Computed values

compound  symmetry  method  result
tetragonal Ni2PtSc3  P4/mmm, tetragonal  MACE-MPA-0 (machine-learned potential)  elastic constant C44 44.10 GPa; Poisson's ratio (Hill average) 0.331; longitudinal speed of sound in a polycrystal 4.833 km/s; transverse speed of sound in a polycrystal 2.431 km/s; elastic Debye temperature 318.0 K
hexagonal InPdO2  P63/mmc, hexagonal  SevenNet-l3i5 (machine-learned potential)  elastic constant C44 24.38 GPa; Poisson's ratio (Hill average) 0.361; longitudinal speed of sound in a polycrystal 5.007 km/s; transverse speed of sound in a polycrystal 2.334 km/s; elastic Debye temperature 319.5 K
Al4RhNi  I422  PET-OMat-S (machine-learned potential)  elastic constant C44 44.37 GPa; Poisson's ratio (Hill average) 0.287
tetragonal Zn2PdNb  P4/mmm, tetragonal  PET-OMat-S (machine-learned potential)  elastic constant C44 92.78 GPa; Poisson's ratio (Hill average) 0.357; longitudinal speed of sound in a polycrystal 4.706 km/s; transverse speed of sound in a polycrystal 2.221 km/s; elastic Debye temperature 299.1 K
tetragonal SnIn2CdAs4  I-42m, tetragonal  rev-vdW-DF2  elastic constant C44 30.37 GPa; Poisson's ratio (Hill average) 0.297; longitudinal speed of sound in a polycrystal 3.838 km/s; transverse speed of sound in a polycrystal 2.061 km/s; elastic Debye temperature 221.3 K
rhombohedral IrHf3Zr2  R-3m, rhombohedral  SevenNet-l3i5 (machine-learned potential)  elastic constant C44 25.30 GPa; Poisson's ratio (Hill average) 0.393; longitudinal speed of sound in a polycrystal 3.739 km/s; transverse speed of sound in a polycrystal 1.569 km/s; elastic Debye temperature 190.0 K
tetragonal Zn2RhV5  P-4m2, tetragonal  MACE-MPA-0 (machine-learned potential)  elastic constant C44 42.63 GPa; Poisson's ratio (Hill average) 0.332; longitudinal speed of sound in a polycrystal 5.388 km/s; transverse speed of sound in a polycrystal 2.705 km/s; elastic Debye temperature 379.7 K
tetragonal CdCu2Cl4  P-42m, tetragonal  PET-OMAD-S (machine-learned potential)  elastic constant C44 10.94 GPa; Poisson's ratio (Hill average) 0.355; longitudinal speed of sound in a polycrystal 2.922 km/s; transverse speed of sound in a polycrystal 1.385 km/s; elastic Debye temperature 163.8 K
WMo2Pt  P4/mmm  EAM (force field)  elastic constant C44 54.45 GPa; Poisson's ratio (Hill average) 0.399; longitudinal speed of sound in a polycrystal 3.673 km/s; transverse speed of sound in a polycrystal 1.504 km/s; elastic Debye temperature 198.1 K
hexagonal LiIBr2  P63/mmc, hexagonal  SevenNet-l3i5 (machine-learned potential)  elastic constant C44 1.07 GPa; Poisson's ratio (Hill average) 0.360
rhombohedral ZnCuNiY  R3m, rhombohedral  PET-OMat-S (machine-learned potential)  elastic constant C44 25.79 GPa; Poisson's ratio (Hill average) 0.322; longitudinal speed of sound in a polycrystal 4.278 km/s; transverse speed of sound in a polycrystal 2.190 km/s; elastic Debye temperature 283.6 K
rhombohedral B2NP  R3m, rhombohedral  SevenNet-l3i5 (machine-learned potential)  elastic constant C44 149.2 GPa; Poisson's ratio (Hill average) 0.241; Vickers hardness (empirical estimate) 17.49 GPa; longitudinal speed of sound in a polycrystal 10.10 km/s; transverse speed of sound in a polycrystal 5.899 km/s; elastic Debye temperature 961.7 K